Calculated properties

crystal; symmetry; functional; remark; heat of formation [eV atom⁻¹]
Ga4Al4P5As3; Pmm2; WC; doubtful: it includes the strain energy of another functional's geometry; -0.44
Al4Ni4Ru3FeMn4; P-43m, #215; BEEF-vdW; doubtful: it includes the strain energy of another functional's geometry; -0.37
SbSeCl; C2, #5; rVV10; -; -0.54
Ta5C3Sb2; R-3m, #166; r2SCAN+SOC; doubtful: it includes the strain energy of another functional's geometry; -0.40
Y2ZnIn; P4/mmm; r2SCAN; -; -0.53
Na3SiTe3; C2/m, #12; r2SCAN; -; -0.81
Fe2AlSi; P4/mmm; PBEsol; -; -0.56
GaPdPtPr; P63mc, #186; PET-OMat-S (machine-learned potential); -; -0.90
SnCuPd2; Pmma, #51; PET-MAD-S 1.6 (machine-learned potential); -; -0.33
GaRuFe; P1, #1; PBEsol; -; -0.07
HfCSi2O8; P3; r2SCAN; -; -2.52
PbCd2SnSe4; C2; PBEsol; -; -0.47